Simulation summary

rhombohedral-stacked MoSe₂ bilayer in the AbA BcB configuration, registry given bottom first, anions in caps, applied E_z = D/ε0 with z pointing up, frozen ions by HSE06 on r2SCAN+rVV10 geometries (remark: not checked against measurements) => computed band gap under an applied electric field of -2 V/nm 1.682 eV, computed band gap under an applied electric field of 0 V/nm 1.753 eV, computed band gap under an applied electric field of 2 V/nm 1.631 eV
gas-phase reaction Y(EtCp)3 → Y(EtCp)2 + EtCp by a collision-limit estimate on ωB97M(2)//PBE0-D3(BJ) (remark: not checked against measurements) => log₁₀ of the upper-bound high-pressure-limit rate coefficient in s⁻¹ at 200 °C -23.0, log₁₀ of the upper-bound high-pressure-limit rate coefficient in s⁻¹ at 300 °C -15.3, log₁₀ of the upper-bound high-pressure-limit rate coefficient in s⁻¹ at 400 °C -9.9
Mo((CH3)3CN)2(C2H4)Cl adsorbed on Mo(110) by optB88-vdW//rev-vdW-DF2 (remark: the same calculation in rev-vdW-DF2 missed its lab check; some starts fell apart, so it may be short-lived) => formation energy referenced to solid Mo and gas-phase CH₄, NH₃, HCl and H₂ 2.39 eV
m-HfO₂, arsenic at the oxygen position, charge +2, spin 1/2, on the O site with 3 Hf at a mean 2.08 Å, about C1 symmetry, nucleus: O with 3 Hf at 2.09 to 2.21 Å and 1 As at 2.25 Å, 2.25 Å from the atom with the most spin by r2SCAN on HSE06 geometries (remark: this charge is never the stable one; in a test radical the isotropic part was over 25% off the all-electron value) => isotropic ¹⁷O HFCC -23.9 MHz, oxygen-17 anisotropic hyperfine constant b, defined by A∥ = a + 2b -9.44 MHz
HF-treated amorphous Al₂O₃ (bare before treatment, 7.2 HF/nm² adsorbed), lateral cell area of 1.11 nm² by r2SCAN+rVV10 (remark: a rebuilt layer, which a real surface needn't reach; from a provisional projection; one patch of a glass that a learned potential made) => initial-state average ICOHP of the back bonds to Al left unbroken, for surface O that gains 1 added H neighbors -6.54 eV, average O-Al back-bond ICOHP after surface modification (unbroken bonds, surface O with 1 added H) -5.35 eV
a-In-Zn-O (cation ratio In:Zn = 2:1), O atom (bonded to 3 In and 1 Zn; 2.50 Å from the defect) at interstitial H (charge -1; as H on metal; nearest metals In at 1.8 Å, In at 1.9 Å, Zn at 2.9 Å, In at 3.0 Å and Zn at 3.4 Å) by r2SCAN meta-GGA (remark: such values missed their lab check; a learned potential made the glass; usually not the lowest form at this charge; the sign means little, as η is near 1) => ¹⁷O quadrupolar coupling constant C_Q -2.96 MHz, electric field gradient asymmetry parameter 0.92
H₂O(ads) on Pt(111) by optB88-vdW//rev-vdW-DF2 (remark: the same calculation in rev-vdW-DF2 missed its lab check on binding energies) => harmonic ΔG_ads at 200 °C, 10 Pa 0.62 eV, harmonic ΔG_ads at 300 °C, 10 Pa 0.82 eV, harmonic ΔG_ads at 400 °C, 10 Pa 1.02 eV
HF adsorbed on bare Ni(111), coverage 1.20 per nm², intact by r2SCAN+rVV10 => shortest bond from adsorbate F to surface Ni 2.38 Å, largest adsorption-induced change in F-H bond length 0.017 Å
a shorted capacitor of polar (Pca21) Hf0.5Zr0.5O2 (001) between W(110) electrodes, 8 cation planes thick, ordered alloy, bcc W strained to fit the film, abrupt single-domain model, polarization counted from cubic fluorite, with 1/2 O removed and 1/2 N added for each outermost cation at its top interface, polarized toward the top interface, planes counted from the interface that the polarization points away from by r2SCAN+rVV10 (remark: not checked against measurements) => plane-resolved DOS at E = E_F in cation plane no. 1 0.11 per eV per cation, plane-resolved DOS at E = E_F in cation plane no. 2 0.0067 per eV per cation, plane-resolved DOS at E = E_F in cation plane no. 3 0.00037 per eV per cation, plane-resolved DOS at E = E_F in cation plane no. 4 3.5e-05 per eV per cation, plane-resolved DOS at E = E_F in cation plane no. 5 6.5e-05 per eV per cation, plane-resolved DOS at E = E_F in cation plane no. 6 0.00084 per eV per cation
gas-phase dissociative ionization e⁻ + Hdmap → (CH3)2NCH2CHCH3 + OH⁺ + 2 e⁻, parent molecule: 1-dimethylamino-2-propanol by r2SCAN-D4//ωB97X-D3(BJ) => thermochemical threshold at 0 K 16.82 eV
Cu(111) (clean surface), reaction HfCp(NMe2)3 → C11H22HfN3* + H* (by C-H scission; HfCp(NMe2)3 = (cyclopentadienyl)tris(dimethylamido)hafnium) at a full inhibitor layer of diethyl sulfide (bound by Et2S → C4H9S* + ½ H2; 2.7 per nm²), 1.48 nm² slab cell, gas phase at 10 Pa by transition-state theory on optB88-vdW//r2SCAN+rVV10 (remark: not checked against measurements; a product has no bond to the surface, and might desorb; an unconfirmed saddle; with estimated vibrations) => log10 k_r (reverse reaction, k_r in s⁻¹) at 250 °C 11.3
Al(C₂H₅)Cl₂ on the γ-TiAl(110) surface terminated by Al by detailed balance with unit sticking on r2SCAN+rVV10//rev-vdW-DF2 (remark: the same calculation in rev-vdW-DF2 missed its lab check on binding energies; the slab's lower magnetic state isn't used) => common logarithm of the desorption rate coefficient k_des in s⁻¹ at 200 °C -2.6, common logarithm of the desorption rate coefficient k_des in s⁻¹ at 300 °C 0.9, common logarithm of the desorption rate coefficient k_des in s⁻¹ at 400 °C 3.3